Cs2KMoBrF5 (space group I4mm, no. 107) (+3% biaxial (001) strain at constant perpendicular cell length) was studied in DFT-LDA, where its max. atomic spin moment m_s equals 2.520 Bohr magnetons.
Within MACE-MPA-0 (machine-learned potential), GaGeBi (space group R-3m, no. 166) is found to have a volume per atom of 29.8 Å³/atom.
Within r2SCAN meta-GGA, Mg2Sc6O (space group Fm-3m) (remark: without LO-TO splitting) is found to have an ω_max(Γ) of 357 cm^-1.
In5PSb4 (space group I-4, no. 82) was studied in PET-OMat-S+D3(BJ) (machine-learned potential), where its formation energy equals -0.05 eV atom⁻¹.